## wurtzite GaN, complex of Mg at the Ga position and interstitial Li, charge 0, atom: Mg with 4 N at 1.96 to 2.11 Å and 1 Li at 2.30 Å, part of the defect
HSE06 ΔSCF on r²SCAN geometries results
remark: such values missed their lab check, which had only other elements; the frozen core may make Mg's shifts 10 to 20% too large
Mg 2p core-level binding energy shift relative to substitutional Mg on the Ga site in charge state -1: 0.67 eV

## InP [F-43m], ordered alloy with Cd substituting for 1 of 8 In atoms, neutral In7CdP8 cell of symmetry F-43m, in shear on (111) along [11-2], other stresses relaxed
RPBE results
shear force per unit deformed area at 1.4% shear strain: 0.24 GPa
shear force per unit deformed area at 3.5% shear strain: 0.61 GPa
shear force per unit deformed area at 7% shear strain: 1.19 GPa
shear force per unit deformed area at 10.5% shear strain: 1.74 GPa
shear force per unit deformed area at 14% shear strain: 2.23 GPa
shear force per unit deformed area at 17.5% shear strain: 2.67 GPa

## amorphous gallium-zinc oxide (5:1 Ga:Zn), Ga atom (bonded to 4 O; 3.38 Å from the defect) at interstitial H (charge +1; as a hydroxyl; nearest metals Ga at 2.3 Å, Ga at 2.3 Å, Ga at 2.5 Å, Ga at 3.3 Å and Ga at 3.3 Å)
LAK on r²SCAN geometries results
remark: such values missed their lab check; a learned potential made the glass
⁷¹Ga NMR quadrupolar coupling parameter C_Q: 19.0 MHz

## amorphous Ga2O3, O atom (bonded to 3 Ga; 2.07 Å from the defect) at an O vacancy (charge +2; the missing O was bonded to 4 Ga; nearest metals Ga at 2.1 Å, Ga at 2.2 Å, Ga at 2.3 Å, Ga at 2.5 Å and Ga at 3.4 Å)
r2SCAN results
remark: not checked against measurements; a learned potential made the glass; without the cell's charged background, about 0.2 eV higher per unit of positive charge; with the core hole its sign may differ
initial-state chemical shift of the O 1s binding energy from its mean in the defect-free film: 0.20 eV
O 1s BE shift (initial state only, same atom, defective minus pristine): 0.69 eV

## MoO2(NH2)Br + NH3 → MoO2(NH2)2 + HBr TS (protolysis, gas phase), singlet path
ωB97X-D3(BJ) results
magnitude of the imaginary vibrational frequency: 486 cm^-1
net charge of the first reactant fragment from Hirshfeld population analysis: -0.09 e

## ordered Hf0.5Zr0.5O2 [Pc], complex of La at the Zr position and interstitial H, polar orthorhombic phase, Hf and Zr in alternate (001) planes, charge -2
r2SCAN results
2-atom average of the O net atomic charge (Bader) at 3.1 Å from the defect center: -1.35 e
3-atom average of the O net atomic charge (Bader) at 3.3 Å from the defect center: -1.33 e
O Bader charge (one atom, 3.4 Å from the defect center): -1.35 e
O Bader charge (one atom, 3.5 Å from the defect center): -1.35 e
O Bader charge (one atom, 4.3 Å from the defect center): -1.31 e
O Bader charge (one atom, 5.0 Å from the defect center): -1.33 e

## V_O near the a-SiO2/β-Ga2O3(-201) interface, 6.1 Å into the β-Ga2O3 from interface 2, at a site bonded to 4 Ga
HSE06 results
remark: one site in one model
total spin moment in charge state +1: 1 μB
minimum gallium–gallium separation across the vacancy in the +1 charge state: 3.22 Å
maximum on-site spin moment from Hirshfeld partitioning, on Ga, charge state +1: 0.41 μB

## Al–N bond-breaking step in the wet etching of AlN (modeled by the Al(OH)2(H2O)-NHAl(OH)2(H2O) cluster) by CH3COOH(aq), 3 further explicit waters, etchant at 1 mol/L, a path on which the metal first binds the new group
PBE0-D3(BJ)/SMD//B3LYP-D4 results
remark: this method missed its lab check; no saddle was found, so a constrained structure stands in for it; includes the metal's uptake of water; the metal may hold too few waters; forms with a further bridge, which can be much lower, were left out
Gibbs free energy of TS2 (Al–N bond cleavage) relative to the separated reactants at 25 °C: 27.4 kJ mol⁻¹

## gaseous Mo(C2H4)(CO)3, name: tricarbonyl(ethylene)molybdenum
G0W0@ωB97X-D3(BJ)//ωB97X-D3(BJ) results
remark: not checked against measurements
negative of the energy of occupied level 19 relative to vacuum, counted from the highest, degenerate levels grouped: 34.1 eV

## the reaction Rh(acac)(cod)(g) + 67/2 O3(g) → Rh(s) + 13 CO2(g) + 67/2 O2(g) + 19/2 H2O(g), acac: acetylacetonate, cod: 1,5-cyclooctadiene
ωB97M(2) with measured sublimation enthalpies results
remark: the same calculation in ωB97M-V missed its lab check
reaction enthalpy at 298 K: -134.52 eV

## aqueous SiF3-OSiH3 + OH⁻ reaction (Si–O cleavage, SiO2 cluster model), no further explicit waters, etchant at 1 mol/L, associative path
B3LYP-D4/C-PCM results
remark: this method missed its lab check; with so few waters the barrier may be far off
G(top) − G(bottom) at 25 °C for the two points that set the ωB97M-V barrier: 93.8 kJ mol⁻¹

## W [Im-3m], randomly distributed Cu_W substitutional defects, 3.0 per 100 lattice sites
PBEsol results
mass per unit volume: 19.4 g/cm^3
(V − V_perfect)/V_perfect at equal number of lattice sites (uncertainty ≥ 0.5 pp): -0.6 %

## NbAl3 [I4/mmm], B migration by the interstitial mechanism
RPBE on rescaled r²SCAN geometries results
remark: not checked against measurements
migration barrier for 3D diffusion without ZPE correction: 2.26 eV
ZPE-corrected 3D migration barrier (ZPE from r2SCAN): 2.22 eV

## Al,H-codoped polar orthorhombic HfO2 (Pca2₁) with Al on 6.25% of cation sites and H on 3.12% of anion sites, stress-free, one quasi-random Hf30Al2O62H2 cell
r²SCAN+rVV10 results
effective coordination number of hydrogen: 2.9
average bond length of H: 2.030 Å

## protonolysis reaction HfF4(g) + PH3(g) → Hf(PH2)F3(g) + HF(g)
r²SCAN-D4//ωB97X-D3(BJ) results
remark: the same calculation in ωB97M-V missed its lab check on transition metals' reaction enthalpies
enthalpy of reaction at 298 K: 167.7 kJ mol⁻¹

## amorphous In2O3 (a-In2O3), O atom (bonded to 4 In; 2.82 Å from the defect) at an O vacancy with one H 2.8 Å away (charge -1; as H on metal; the missing O was bonded to 4 In; the metals nearest to the vacant site are In at 1.8 Å, In at 2.1 Å, In at 2.1 Å, In at 2.6 Å and In at 3.7 Å)
r2SCAN results
remark: not checked against measurements; a learned potential made the glass; it may ionize in a larger cell; metals trap two of the electrons, and in HSE06 such forms are almost never as stable as charge +1; without the cell's charged background, about 0.2 eV higher per unit of positive charge; with the core hole its sign may differ
initial-state chemical shift of the O 1s binding energy from its mean in the defect-free film: -0.22 eV
O 1s BE shift (initial state only, same atom, defective minus pristine): -0.04 eV

## AlN(0001), with three F for every four top Al atoms, recoil ejection of Al from the surface, kick along the outward normal to the Al atom, which has 3 Al-N and 2 Al-F bonds to the surface and lies 1.69 Å below the highest atom, 1.00 nm² cell at 0 K
HSE06 on r²SCAN geometries results
remark: not checked against measurements
neutral Al removal energy at frozen geometry: 13.51 eV

## first-order saddle point along the gas-phase abstraction path from Ga(C2H5)3 + CF3 to Ga(CH3CH)(C2H5)2 + CHF3, doublet path
ωB97X-D3(BJ) results
length of the C-H bond being cleaved: 1.26 Å
order of the breaking carbon-hydrogen bond from Mayer analysis: 0.61
distance between the C and H atoms of the bond being made: 1.47 Å
Mayer bond order of the incipient C···H bond: 0.39

## monoclinic HfO2, complex of Sc at the Hf position and interstitial H, charge +1, spin 1/2, about C1 symmetry, nucleus: O with 2 Hf at 2.15 to 2.19 Å and 1 Sc at 2.27 Å, with the most spin
HSE06 results
a_iso(¹⁷O): -45.3 MHz
¹⁷O anisotropic hfi parameter (A∥ − a)/2: -120 MHz
¹⁷O quadrupole coupling constant: -14.1 MHz
η_Q: 0.22
∫(ρ↑ − ρ↓) dV over the atom's Voronoi cell: 0.806 electrons
local s-channel spin population (PAW-sphere projection): 0.012 electrons

## the reaction CH3CH2CH2CH3* → CH3CH2CH2CH2* + H* on Al/Cu-terminated η2-CuAl(001) (axes b < c < a)
rev-vdW-DF2 results
remark: this method missed its lab check
activation energy from the adsorbed reactant: 1.42 eV
E_TS relative to the gas-phase reactant: 1.02 eV

## MgZnO2 (Pmc21) with 6.25% of the Zn sites occupied by Si (1.3×10²¹ cm⁻³), ordered alloy, periodic array of neutral dopants, at the undoped r2SCAN lattice, no spin-orbit coupling
r2SCAN results
remark: not checked against measurements
impurity scattering potential for electrons (rms matrix element times cell volume) at q = 0.74 Å⁻¹ and 1.26 eV from the conduction band edge: 34 eV Å³

## single Hf atom adsorbed on Cu(111)
r²SCAN+rVV10 results
remark: this method missed its lab check on barriers
adatom migration barrier for hopping in the most favourable direction: 0.034 eV

## alpha-Al2O3 [R-3c], Ga on Al's site next to La on Al's site, charge +2, spin 1, about C1 symmetry, nucleus: Ga with 5 O at 1.82 to 2.13 Å, part of the defect, 2.37 Å from the atom with the most spin
HSE06 results
⁶⁹Ga nuclear quadrupole coupling eQV_zz/h: 29.5 MHz
η_Q: 0.73
∫(ρ↑ − ρ↓) dV over the atom's Voronoi cell: -0.006 electrons
local s-channel spin population (PAW-sphere projection): -0.003 electrons
p-projected spin magnetization within the atom's PAW sphere: -0.007 electrons
N_d↑ − N_d↓ in the atom's PAW sphere: 0.001 electrons

## NbSi2 [P6222], Nb migration by the vacancy mechanism, self-diffusion
r2SCAN results
remark: not checked against measurements; an upper bound; activation energies built on it missed their lab check
activation energy for migration in the [001] direction: 4.72 eV
E_m (3D), upper bound: 5.02 eV

## low-cristobalite SiO2(101) (single-silanol coverage: 4.9 nm⁻²), band of the Mo-O stretch of O bonded to Mo (one mode per cell) at the reacting site before the step O-MoOCl3* + H2O → O-MoOCl2(OH)* + HCl (earlier: MoOCl4 binds at O-H and loses Cl as HCl), 1.6 nm² cell
r²SCAN+rVV10 results
mean bond distance of the stretching bonds: 1.652 Å
Cartesian force constant of the bonded pair projected onto the bond axis: 55.6 eV/Å²

## Os [P6_3/mmc], vacancy-mediated migration of Hf, on Os's site, paired with a vacancy of Os
r2SCAN results
QTAIM (Bader) net atomic charge of Hf at the saddle point: 1.70 e
local magnetic moment on Hf in the transition state: 0 μB
V_rel (saddle point): 4.5 Å3
minimum Hf-Os distance at the transition state: 2.69 Å

## amorphous oxide with a metal composition of In:Ga:Zn = 2:3:1, O atom (neighbours Ga at 1.84 Å (which has 5 O), Ga at 1.86 Å (5 O), Zn at 1.94 Å (5 O)), defect-free, quenched sample 1, 1 eV broadening, energy scale calibrated to ZnO's measured peak
r²SCAN with half a core hole results
remark: not checked against measurements; a learned potential made the glass
oxygen K-edge photoabsorption cross section at peak 1 of 3: 1.27 Mb
σ_peak (O K-edge, 2nd of 3 peaks): 0.87 Mb
σ_peak (O K-edge XAS, peak 3 of 3): 0.60 Mb

## bare Co(0001), reaction InMe3 → InMe2* + Me* (dissociative adsorption), 0.84 nm² cell
r²SCAN+rVV10 results
zero-point correction to ΔE_rxn, from the separated reactants to the product: 0.00 eV

## wurtzite-structure AlN containing 16.7 at.% magnesium and 16.7 at.% titanium relative to total cations, (0001) film at -3% biaxial strain, one quasi-random Al32Mg8Ti8N48 cell, lowest unconstrained path found for polarization reversal in 48 formula units
PBEsol results
remark: not checked against measurements
polarisation switching barrier: 80.0 meV per formula unit

## interstitial molecular O2 in low-density amorphous InGaZnO4 (ρ = 4.75 g/cm³), at a site beside a void where it rests at charge 0 as a triplet O2 molecule, with O bonded to Zn at 2.42 Å, and O bonded to no metal, Fermi level at the conduction band minimum, against O2 gas
HSE06 results
remark: a learned potential made the glass; not checked against measurements, and a related check on crystals missed; without dispersion; one site in one model
E_form, charge state 0: -0.03 eV
E_form, charge state -1: -0.46 eV
E_form, charge state -2: -0.73 eV

## initially bare 4H-SiC(11-20) slab + 3.7 F nm⁻², 1.07 nm² cell
HSE06//r²SCAN+rVV10 results
remark: r2SCAN+rVV10 missed its lab check on level shifts
highest occupied energy level in the top half of the slab with respect to vacuum: -6.87 eV
LUMO energy of the top half of the slab with respect to the vacuum level: -5.16 eV

## amorphous gallium-zinc oxide (1:2 Ga:Zn), Zn atom (neighbours O at 1.95, 1.96 and 2.05 Å; H at 1.64 Å; nearest metal Zn at 2.65 Å; 1.64 Å from the defect) at an O vacancy holding two H (charge +2; as one H on metal and a hydroxyl; the missing O was bonded to 1 Ga and 3 Zn; nearest metals Zn at 1.7 Å, Zn at 2.0 Å, Zn at 2.9 Å, Ga at 3.0 Å and Zn at 3.1 Å)
HSE06 on r²SCAN geometries results
remark: such values missed their lab check; a learned potential made the glass; includes a lasting rearrangement of the glass
zinc-67 quadrupolar coupling C_Q: 15.7 MHz
asymmetry parameter η of the electric field gradient tensor: 0.83